Simulation summary

CoBa₂PO₆ (space group No. 225), in the Sr₂CoPO₆ lattice by MS-B86bl -> net spin moment 0.40 μB per atom
ScSbSe₃ (space group No. 11), (001) in-plane biaxial strain of +1.6% by r2SCAN+D3(BJ) -> hole effective mass (harmonic mean over directions) 0.560 m_e, E_strained − E_unstrained 3.855 meV atom⁻¹, mean in-plane stress σ_∥ (positive = tensile) 1.444 GPa
InNiF3 (space group Pm-3m) by PET-OMat-S (machine-learned potential) -> isotropic shear modulus μ (Hill approximation) 34.16 GPa, Hill-averaged Young's modulus 89.57 GPa, max. Γ phonon freq. (computed cell) 464.8 cm-1, Poisson's ratio from the Hill-averaged bulk and shear moduli 0.311, longitudinal sound speed in the polycrystalline material 4.800 km s⁻¹, transverse wave speed c_T in a polycrystalline solid 2.514 km s⁻¹
Fe6C3N2 (space group R-3m) by r²SCAN -> Poisson's ratio from the Hill-averaged bulk and shear moduli 0.394, longitudinal sound speed in the polycrystalline material 7.032 km s⁻¹, transverse wave speed c_T in a polycrystalline solid 2.945 km s⁻¹, elastic-constant Debye temperature T_D 476.0 K
In₂La₂Ge₂O (space group No. 139) by r²SCAN -> E_form -0.94 eV atom⁻¹
RbCN (space group No. 160) by DFT-LDA -> hole effective mass (harmonic mean over directions) 2.333 m_e
CdAuKS₂ (space group No. 13), -0.5% uniaxial deformation along [100] by GGA-PBEsol -> V/N 25.3 Å³ per atom
IrGa4Al (space group I4/mcm), -3.6% biaxial strain in the (001) plane, other dimensions held by r2SCAN+rVV10 -> E_strained − E_unstrained 34.17 meV atom⁻¹, mean in-plane stress σ_∥ (positive = tensile) -10.19 GPa
Al₄Pt₂Ni (space group No. 12) by GGA-PBEsol -> crystal density 9.002 g/cm³, average nearest-neighbour interatomic distance 2.479 Å, length of lattice vector a 12.97 Å, lattice parameter b 2.858 Å, unit cell dimension c 6.292 Å, conventional unit cell angle β 118.3 deg
NpCuPO (space group P4/nmm) by SCAN+rVV10 -> electronic DOS in a window of about ±0.2 eV centered on the Fermi energy 1.319 states/eV per atom, spin polarization near E_F 95.34 %, maximum spin magnetic moment on a single atom 3.368 Bohr magnetons
Pt₄HfSe₇Te₃ (space group No. 156) by OFR2 -> electronic DOS in a window of about ±0.4 eV centered on the Fermi energy 0.281 states/eV per atom
MnPdO4 (space group P21/c) by SevenNet-l3i5 (machine-learned potential) -> V/N 10.6 Å³ per atom